DFT results

r2SCAN run on L12 Co3Pt finished: incompressibility = 208 GPa
r²SCAN+U run on Ba2NiNbO6 (R-3m, #166) finished: formation enthalpy = -2.69 eV/atom
r2SCAN run on Na3SrTaO5 (P-1) finished: formation enthalpy = -2.59 eV/atom
r2SCAN run on ordered Mg0.2Zn0.8MoAl2 (I4/m, #87) finished: formation enthalpy = -0.28 eV/atom
r2SCAN run on Hf5SnN8 (C2/m, #12), neutral N vacancy finished: change in net magnetic moment per vacancy = 0.00 μ_B
G0W0 from r²SCAN, before the exciton run on HgSc2HfS6 (C2/m, #12) finished: calculated fundamental gap from G0W0 without electron–hole interaction = 2.77 eV
DD-RSH-CAM run on AlBO3 (C2/c, #15) finished: calculated VBM–CBM gap = 10.61 eV
r²SCAN+rVV10 run on UO2(SO4) (C2/c, #15) finished: formation enthalpy = -2.34 eV/atom [expt.: UO2(SO4) (phase not stated): formation enthalpy -1845.1 kJ/mol (298.15 K)]
r²SCAN+rVV10 run on alpha-Bi2O2(SeO3) (Aem2, #39) finished: modulus of rigidity = 25 GPa, E = 65 GPa
r²SCAN+rVV10 run on Ge40Sb7 (P31m, #157) finished: incompressibility = 60 GPa
r2SCAN run on PaAlC2 (P3m1, #156), (20-21) slab finished: surface formation energy = 1.19 J/m^2
B3LYP run on TlSr2ScV2O10 (P-1) finished: magnetization M = 0.00 Bohr magnetons per atom